When S_O-Ta_Hf in m-hafnium(IV) oxide (charge 0, spin 1/2, on the O site with 3 Hf at a mean 2.08 Å, about C1 symmetry, nucleus: Hf with 7 O at 2.04 to 2.23 Å, 3.49 Å from the atom with the most spin) is calculated with DFT-HSE06 (remark: hardly checked against measurements for such a metal; the isotropic part lacks core polarization), the ¹⁷⁷Hf isotropic hyperfine parameter a_iso is 13.5 MHz and the dipolar ¹⁷⁷Hf hyperfine coupling constant T (A∥ = a_iso + 2T) is -0.45 MHz.